DFT results

## Ag3Mg4NaSb4 [#111], temperature: 300
Boltzmann equation in PET-MAD, on a structure that the potential relaxed and DFT didn't results
coherence (tunnelling) conductivity normalised to total κL at room temperature (BTE, MLIP force constants): 24 %
fraction of the scattering of heat-carrying phonons arising from four-phonon (4ph) processes at room temperature in a Boltzmann transport calculation with a machine learning interatomic potential (MLIP): 16 %
Λ at κ_cum/κL = 0.5 (MLP-based phonon BTE, 300 K): 7.2 nm

## BiCaK [#129], temperature: 300
Boltzmann equation in PET-MAD, on a structure that the potential relaxed and DFT didn't results
coherence (tunnelling) conductivity normalised to total κL at room temperature (BTE, MLIP force constants): 3 %
fraction of the scattering of heat-carrying phonons arising from four-phonon (4ph) processes at room temperature in a Boltzmann transport calculation with a machine learning interatomic potential (MLIP): 11 %
Λ at κ_cum/κL = 0.5 (MLP-based phonon BTE, 300 K): 16.2 nm

## AgBa8P5 [#82], temperature: 300
Boltzmann equation in PET-MAD, on a structure that the potential relaxed and DFT didn't results
coherence (tunnelling) conductivity normalised to total κL at room temperature (BTE, MLIP force constants): 14 %
fraction of the scattering of heat-carrying phonons arising from four-phonon (4ph) processes at room temperature in a Boltzmann transport calculation with a machine learning interatomic potential (MLIP): 7 %
Λ at κ_cum/κL = 0.5 (MLP-based phonon BTE, 300 K): 26.3 nm

## CdSb2S4 [Pnma], temperature: 300
Boltzmann equation in PET-OMAD, on a structure that the potential relaxed and DFT didn't results
coherence (tunnelling) conductivity normalised to total κL at room temperature (BTE, MLIP force constants): 27 %
fraction of the scattering of heat-carrying phonons arising from four-phonon (4ph) processes at room temperature in a Boltzmann transport calculation with a machine learning interatomic potential (MLIP): 11 %
Λ at κ_cum/κL = 0.5 (MLP-based phonon BTE, 300 K): 10.1 nm